Calculated properties

Compound  System  Theory  Remark  Onset of the O K-edge absorption (where the cross-section reaches 0.25 Mb) [eV]  Centroid of the O K-edge absorption (over 528 to 548 eV) [eV]  Peak energy of the O K-edge absorption (1st of 2 peaks) [eV]  Peak energy of the O K-edge absorption (2nd of 2 peaks) [eV]
amorphous In-Ga-O with In:Ga = 3:1  O atom (neighbours In at 2.10 Å (which has 5 O), In at 2.15 Å (6 O), In at 2.17 Å (6 O)), defect-free, quenched sample 7, 1 eV broadening, energy scale calibrated to ZnO's measured peak  r2SCAN with half a core hole  such values missed their lab check; a learned potential made the glass  531.13  538.14  533.0  538.5